Computed values

[PBE0-D3(BJ)] gas-phase reaction PdMe2(cod) → PdMe(cod) + Me, cod: 1,5-cyclooctadiene: Pd-C bond distance to the departing ligand in the reactant complex = 2.043 Å, total Wiberg-Mayer bond order to the leaving ligand = 0.68, relaxed stretching force constant of the bond being broken = 206 N/m, sum of Bader atomic charges over the leaving ligand in the reactant = -0.24 e, vertical electronic dissociation energy (unrelaxed fragments) = 284 kJ mol⁻¹